Simulation summary

| crystal | space group | system | theory | remark | result |
|---|---|---|---|---|---|
| NbAsP | P2/m, No. 10 | 1/1 superlattice | PET-MAD-S 1.6 (machine-learned potential) | - | bulk modulus B 117 GPa |
| VSe₂H | - | 2D sheet | DFT-r2SCAN | - | E_vac − E_CBM 4.31 eV |
| CoPdNi₆Ge₄ | P4mm, No. 99 | 1/1 superlattice | EV93 | - | electronic density of states near the Fermi level (within about 0.4 eV) 0.478 states/eV per atom |
| V₂IrRh | Cmmm, No. 65 | 2/2 superlattice | MS1 | doubtful: it includes the strain energy of another functional's geometry | enthalpy of formation -0.55 eV atom⁻¹ |
| Zr₃Ta₃Al₂ | R32, No. 155 | - | HSE03 | - | theoretical VBM–CBM gap 0.00 eV |
| Cu₄Ge₂Se₃S₃ | Pmm2, No. 25 | 1/1 superlattice | DFT (LDA) | - | electronic density of states near the Fermi level (within about 0.4 eV) 0.191 states/eV per atom |
| K₆OSeS | P-3m1, No. 164 | 2/2 superlattice | MACE-MPA-0 (machine-learned potential) | - | modulus of rigidity (Hill average) 12.44 GPa; VRH-averaged elastic modulus E 31.08 GPa; elastic stiffness c11 36.21 GPa; elastic stiffness c12 9.67 GPa; elastic stiffness c13 14.78 GPa; elastic stiffness c33 34.81 GPa |
| TaRuCoAl | F-43m | - | LDA+SOC | - | net spin moment 0.17 μ_B/atom |